Simulation summary

K₂Bi₂Mn₂O₇ in P3̄m1, trigonal; r2SCAN; calculated lowest unoccupied minus highest occupied band energy on the Brillouin-zone sampling grid (can exceed the band gap, 0 if smaller than 0.1 eV) 0.00 eV